Computed values

Compound	Space group	System	Method	Result
GeSiO<sub>4</sub>	Cmmm	-	DFT-PBE	volume per atom 8.9 Å³ per atom
ZrTiSi<sub>2</sub>	P2<sub>1</sub>/m	(010) face, 5.6 Å thick	DFT (LDA)	electronic density of states near the Fermi level (within about 0.2 eV) 0.522 states/eV per atom